EAM (force field) predicts that TaW<sub>2</sub>Mo<sub>3</sub> (Pm, No. 6) (remark: without LO-TO splitting) has a top zone-centre optical mode of 266 cm-1. r2SCAN meta-GGA gives SrBiSbO<sub>6</sub> (P312, No. 149) an electron band mass of 0.47 m₀. MACE-MPA-0+D3(BJ) (machine-learned potential) predicts that Sn<sub>2</sub>ZrTiO<sub>6</sub> (Amm2, No. 38) (remark: doubtful: it relaxed to a cell whose proportions differ from the given one's by over 8%; without LO-TO splitting) has a top zone-centre optical mode of 814 cm-1. DFT-LDA gives FeCr2S4 (Fd-3m) a net magnetic moment μ of 0.29 μB/atom. In experiments on it, the saturation moment per atom is 0.214 μB (spinel). r2SCAN meta-GGA predicts that delafossite CuTaN<sub>2</sub> (ε = -3% along [1-100], all other strain components zero) has an average nearest-neighbor distance ⟨d<sub>NN</sub>⟩ of 1.896 Å, a d<sub>min</sub>(Cu–first shell) of 1.838 Å and a maximum first-shell bond length around copper of 1.838 Å. WC gives ScAl3N4 (P-43m) (on the lattice of GaAl3N4) a computed band gap of 3.19 eV. DFT (PBE) gives WMo (Cmmm, No. 65) a maximum first-shell bond length around tungsten of 2.749 Å. r2SCAN meta-GGA gives HfRu2VO8 (P-4m2) a mass density of 6.370 g/cm³, an average nearest-neighbor distance ⟨d<sub>NN</sub>⟩ of 1.947 Å, an a-axis length of 3.820 Å, a c-axis lattice parameter of 9.995 Å and an average distance from the Ru site to its 6 nearest neighbors of 1.994 Å.